A defect pair of a B-for-Si substitution and a Ga-for-Si substitution in 4H-carborundum (space group P63mc, No. 186) (global-minimum configuration found for each charge state) was studied in DD-r²SCAN (remark: not checked against measurements), where its defect relaxation volume for q = 0 equals -1.1 Å3, its rate of change of formation energy with (001) in-plane biaxial tensile strain at charge 0 equals 69 meV/%, its minimum ∂E_form/∂ε over orientations, uniaxial tension along [100] with lateral relaxation, charge state 0 equals -9 meV/% and its maximum ∂E_form/∂ε over orientations, uniaxial tension along [100] with lateral relaxation, charge state 0 equals 83 meV/%.